First-principles data

1. O vacancy decorated with 2 F atoms in the interfacial region of GeO$_{2}$ on Ge(001), at a depth of 0.4 Å in amorphous GeO$_{2}$ from interface 1: DFT (r2SCAN) (remark: one site in one model; not checked against measurements) binding energy (positive if bound) relative to 2 separate atoms of interstitial F 4.5 Å into the amorphous GeO2 (Fermi level at the VBM of Ge) 2.59 eV, binding energy (positive if bound) relative to 2 separate atoms of interstitial F 4.5 Å into the amorphous GeO2 (Fermi level at mid-gap of Ge) 2.33 eV, binding energy (positive if bound) relative to 2 separate atoms of interstitial F 4.5 Å into the amorphous GeO2 (Fermi level at the CBM of Ge) 2.06 eV